When tetragonal Mg$_6$CdFeO$_8$ [P4/mmm] (under biaxial strain of +1% in the (001) plane) is calculated with GGA-PBE, the lattice constant a is 4.424 Å, the lattice constant c is 8.584 Å, the density is 4.369 g/cm³, the mean distance to the nearest neighbour is 2.109 Å, the shortest distance from Cd to its first shell of neighbours is 2.212 Å and the longest distance from Cd to its first shell of neighbours is 2.286 Å.
We ran GGA-PBE on orthorhombic Ga$_3$Al$_3$NP$_5$ [Pmm2] and found that its formation energy is -0.42 eV/atom.